Simulation summary

- trigonal Au₃Cu₃Sn₅Bi intermetallic [P3m1]: WC electronic density of states near the Fermi level (within about 0.4 eV) 0.365 states/eV per atom
- Pt₂ZrSe₃Te₃, Sb-for-Se substitution (next to 2 Pt and 1 Zr) in a sheet, 16.7% Sb substitution: DFT-PBEsol electronic density of states near the Fermi level (within about 0.4 eV) 0.234 states/eV per atom
- hexagonal NiCu₉ intermetallic [P-6m2]: DFT-PBEsol electronic density of states near the Fermi level (within about 0.4 eV) 0.451 states/eV per atom, maximum local spin moment 0.105 μB
- rock-salt HfN [Fm-3m], neutral B interstitial, 32-atom cell: DFT-PBE electronic density of states near the Fermi level (within about 0.4 eV) 0.259 states/eV per atom
- tetragonal HfTiCN [I-4m2], vanadium-for-Ti substitution, 1 in every 8 substituted: DFT-r2SCAN electronic density of states near the Fermi level (within about 0.4 eV) 0.290 states/eV per atom
- cubic indium monobismuthide (InBi) [F-43m], Pb-for-In substitution, 1 in every 16 substituted: LAK electronic density of states near the Fermi level (within about 0.4 eV) 0.143 states/eV per atom
- CaF2-type nickel disilicide: vdW-DF2 electronic density of states near the Fermi level (within about 0.4 eV) 0.272 states/eV per atom
- Y3Pd4 [R-3], Au substituting for Pd (site 2 of 3), 1 in 16: optB88-vdW electronic density of states near the Fermi level (within about 0.4 eV) 0.556 states/eV per atom
- trigonal WHfCN [P3m1]: DFT-PBE electronic density of states near the Fermi level (within about 0.4 eV) 0.384 states/eV per atom
- trigonal Pt₅S₇Se₃ [P3m1]: MS2 electronic density of states near the Fermi level (within about 0.4 eV) 0.108 states/eV per atom
- orthorhombic hafnium tantalum niobium carbide (HfTaNbC₃) [Imm2], neutral C vacancy defect (site 3 of 3), supercell of 30 atoms: DFT (LDA) electronic density of states near the Fermi level (within about 0.4 eV) 0.284 states/eV per atom
- TaNbV4N6 [Amm2]: DFT-PBEsol electronic density of states near the Fermi level (within about 0.4 eV) 0.345 states/eV per atom, mixing energy relative to TaNb₅N₆ and TaV₅N₆ in the P-62m structure 12.05 meV/atom
- cubic tantalum metal (Ta) [Im-3m], Mo at a substitutional site, 6.25% Mo substitution: PW91 electronic density of states near the Fermi level (within about 0.4 eV) 1.259 states/eV per atom
- CoCu3 [Cmcm], Au substituting for Cu (next to 2 Co and 10 Cu), 4.17% Au: DFT-PBEsol electronic density of states near the Fermi level (within about 0.4 eV) 0.731 states/eV per atom, DOS spin polarization near E_F -56.41 %, total magnetization of the cell 12.61 μB, maximum local spin moment 1.587 μB
- Ta2ZrN3 [P-6m2]: DFT-PBEsol electronic density of states near the Fermi level (within about 0.4 eV) 0.367 states/eV per atom
- tetragonal tin germanide (SnGe₄) [I-4m2]: rSCAN electronic density of states near the Fermi level (within about 0.4 eV) 0.047 states/eV per atom